First-principles data

rev-vdW-DF2//r2SCAN+rVV10 run on F-terminated Si0.5Ge0.5(100)-(2×1) surface with one F per dimer atom, etch step (*Ge)SiF3 + *Ge-F → *Ge + *Ge + SiF4(g) (SiF4 leaving, with a neighbour's F; once the site has reacted with 2 F2), 1.22 nm² cell, Si site starting with 1.56, 1.59 and 1.59 Å bonds to F and one 2.36 Å bond to Ge (remark: not checked against measurements; one random arrangement of the alloy) finished: ΔE_rxn before desorption of the products = -1.01 eV
RPBE//rev-vdW-DF2 run on formation of Al(CH3CH(CH2)CH3)2F* and TiF3* from Al(CH3CH(CH2)CH3)2* and TiF4* on the Al termination of γ-TiAl(110) (remark: this method puts whole depositions too far uphill; may include the slab's own magnetism) finished: energy change of the surface reaction, each species adsorbed on its own = 0.38 eV
rev-vdW-DF2 run on the reaction Ni(dmap)2* → Ni(dmap)* + dmap* on Si-terminated NiSi2(111), dmap: 1-dimethylamino-2-propoxide (remark: this method puts whole depositions too far uphill) finished: energy change of the surface reaction, each species adsorbed on its own = -3.48 eV
rev-vdW-DF2//r2SCAN+rVV10 run on a-Si3N4 with 4.3 NH2/nm² and 4.3 NH/nm², reaction Mo(CO)6 → MoC6O6(NH2)* (in which the surface's Si-N bond parts, with what it took from the surface in brackets) at a full inhibitor layer of methanesulfonic acid (bound by MeSO3H + NH2* → CH3SO3* + NH3; 3.4 per nm²), 1.16 nm² supercell (remark: not checked against measurements; its edge-sharing tetrahedra may be unusually reactive; one patch of a glass that a learned potential made; the slab has a lower form) finished: reaction energy from the separated reactants to the adsorbed products = 0.60 eV
RPBE//rev-vdW-DF2 run on decomposition of surface-bound H2O to surface-bound OH and H on Ru(0001) with 11.8 coadsorbed O atoms per nm², surface cell area 1.02 nm² (remark: not checked against measurements; the layer rearranges into a higher form than its reference, and a lower one may exist) finished: energy change of the surface reaction, each species adsorbed on its own = 1.10 eV
rev-vdW-DF2 run on RhCl(PF3)2* dissociation to Rh(PF3)2* + Cl* at the (211) surface of rhodium (remark: this method puts whole depositions too far uphill; a bond is so stretched that an adsorbate may be little more than its pieces) finished: energy change of the surface reaction, each species adsorbed on its own = -0.59 eV
rev-vdW-DF2 run on the reaction Al(N(CH3)2)2* + IrCl(CO)3* → Al(N(CH3)2)2Cl* + Ir(CO)3* on Al/Ir-terminated IrAl(110) (remark: this method puts whole depositions too far uphill) finished: energy change of the surface reaction, each species adsorbed on its own = -0.82 eV
r2SCAN+rVV10 run on Si(111), with one H on each top Si atom, etch step (*Si)SiF3 + H(g) → *Si• + SiHF3(g) (H• breaking the last Si-Si back bond), 1.15 nm² cell (remark: not checked against measurements) finished: reaction energy ΔE = E(separated products) − E(separated reactants) = -1.05 eV, energy of reaction from the isolated reactants to the adsorbed products, without desorption = -1.25 eV, energy change on desorption of the gaseous product = 0.20 eV
rev-vdW-DF2 run on AlH(CH3)(ads) → Al(CH3)(ads) + H(ads) on Al-terminated Al3Ti(110) (remark: this method puts whole depositions too far uphill) finished: energy change of the surface reaction, each species adsorbed on its own = 0.03 eV
optB88-vdW//r2SCAN+rVV10 run on a-SiO2 (4.1 OH/nm²), reaction O-H* + Ta(NMe2)5 → O-Ta(NMe2)4* + HNMe2 (Ta(NMe2)5 = pentakis(dimethylamido)tantalum) at a full inhibitor layer of acetic acid (bound by AcOH + OH* → C2H3O2* + H2O; 3.4 per nm²), less one molecule per cell,, 1.45 nm² supercell (remark: not checked against measurements; one patch of a glass that a learned potential made; the slab has a lower form) finished: reaction energy from the separated reactants to the adsorbed products = -0.91 eV, net reaction energy with reactants and products at infinite separation = -1.56 eV
rev-vdW-DF2 on r2SCAN+rVV10 geometries run on non-crystalline TiSi2O6, reaction Ti-O + H2O → Ti-OH + H-O of one molecule with one Ti-O bond, site-averaged over 3 representative bonds (remark: the same calculation in r2SCAN+rVV10 missed its lab check on reaction energies; a learned potential made the glass; the search is unsure in glasses with a metal; at some sites the attacked bond doesn't fully break) finished: reaction energy relative to the gas-phase molecule and the pristine glass (negative = exothermic) = 0.11 eV
optB88-vdW//rev-vdW-DF2 run on scission of CH3N(CH2)CHCHN(CH2)CH2* into CH3N(CH)CHCHN(CH2)CH2* and H* on the (100) face of the δ phase of Ni2Si terminated by Ni (axes b < a < c) (remark: not checked against measurements) finished: energy change of the surface reaction, each species adsorbed on its own = 0.53 eV
r2SCAN+rVV10//rev-vdW-DF2 run on reaction CH4* → CH3* + H* on Mo(110) precovered with 7.1 CH3 per nm², surface cell area 1.12 nm² (remark: not checked against measurements) finished: energy change of the surface reaction, each species adsorbed on its own = 0.00 eV
RPBE//rev-vdW-DF2 run on the reaction Ir(CH3C(O)CC(CH3)O)* → Ir* + CH3C(O)CC(CH3)O* on Ir(111) (remark: this method puts whole depositions too far uphill) finished: energy change of the surface reaction, each species adsorbed on its own = 0.18 eV
optB88-vdW//r2SCAN+rVV10 run on a-HfO2 (6.7 OH/nm²), reaction O-H* + HfCp(NMe2)3 → O-Hf(C5H5)(NMe2)2* + HNMe2 (HfCp(NMe2)3 = (cyclopentadienyl)tris(dimethylamido)hafnium) at a full inhibitor layer of benzenethiol (bound by PhSH + OH* → C6H5S* + H2O; 4.2 per nm²), less one molecule per cell,, 1.19 nm² supercell (remark: not checked against measurements; a surface atom is drawn up, over an unknown barrier; one patch of a glass that a learned potential made) finished: reaction energy from the separated reactants to the adsorbed products = -0.99 eV, net reaction energy with reactants and products at infinite separation = -0.42 eV
RPBE//rev-vdW-DF2 run on dissociation step AlH2(N(CH3)2)(ad) → AlH2(ad) + N(CH3)2(ad) on the Al-terminated RuAl(100) slab (remark: this method puts whole depositions too far uphill) finished: energy change of the surface reaction, each species adsorbed on its own = 0.56 eV
RPBE//r2SCAN+rVV10 run on clean (110) facet of W, reaction BuPO3H2 → C4H10O3P* + H* (by C-H scission; BuPO3H2 = butylphosphonic acid), 1.13 nm² supercell (remark: not checked against measurements) finished: energy change from isolated reactants to adsorbed products, surface annealed = -0.47 eV
r2SCAN+rVV10 run on a-Al2O3 (7.2 OH/nm²), reaction InMe3 → InMe2* + Me* (InMe3 = trimethylindium), 1.11 nm² supercell (remark: not checked against measurements; one patch of a glass that a learned potential made; the slab has a lower form) finished: energy change from isolated reactants to adsorbed products, surface annealed = -1.51 eV
rev-vdW-DF2 run on dissociation of MoO2(NH2)Br* into MoO2Br* and NH2* on Mo/N-terminated β-Mo2N(001) (remark: this method puts whole depositions too far uphill) finished: energy change of the surface reaction, each species adsorbed on its own = 0.77 eV
r2SCAN+rVV10 run on SiO2 glass with six Si atoms per OH group (represented by Si36O75H6), reaction Si-OH + H2 → Si-H + H2O of one molecule with one Si-OH bond, one typical bond, r(Si–O) = 1.62 Å, CN(attacked Si) = 4 O, CN(leaving O) = 1 H + 1 Si, θ at O = 116° relative to the bond (remark: this method missed its lab check on reaction energies; the glass is a bond-switching model) finished: reaction energy (relative to the gas-phase molecule and pristine glass, by-product in the gas phase, negative if exothermic) = 1.23 eV
RPBE//rev-vdW-DF2 run on SiCl2N(CH3)2(a) → N(CH3)2(a) + SiCl2(a) at the Si-terminated MoSi2(112) surface, tetragonal polymorph (remark: not checked against measurements) finished: energy change of the surface reaction, each species adsorbed on its own = -0.16 eV
rev-vdW-DF2 run on N2H4* dissociation to NH2NH* + H* on the TiN(100) surface exposing both N and Ti (remark: not checked against measurements) finished: energy change of the surface reaction, each species adsorbed on its own = 0.39 eV
rev-vdW-DF2//r2SCAN+rVV10 run on a-TiO2 (4.1 OH/nm²), reaction [C5H7O2]* + Ru(tmm)(CO)3 → [C5H7O2]Ru(tmm)(CO)2* + CO (Ru(tmm)(CO)3 = tricarbonyl(trimethylenemethane)ruthenium) at a full inhibitor layer of acetylacetone (enol) (bound by Hacac + OH* → C5H7O2* + H2O; 2.0 per nm²), less one molecule per cell,, 1.46 nm² supercell (remark: not checked against measurements; one patch of a glass that a learned potential made) finished: reaction energy from the separated reactants to the adsorbed products = 1.13 eV, net reaction energy with reactants and products at infinite separation = 1.31 eV
r2SCAN on r2SCAN+rVV10 geometries run on Si27C18O45H54 model of organosilicate glass (SiCOH) with a methyl-to-silicon ratio of 2:3, reaction Si-O + HF → Si-F + H-O of one molecule with one Si-O bond, lowest value found among bonds of this type (remark: the same calculation in r2SCAN+rVV10 missed its lab check on reaction energies; the glass is a bond-switching model) finished: reaction energy relative to the gas-phase molecule and the pristine glass (negative = exothermic) = -0.70 eV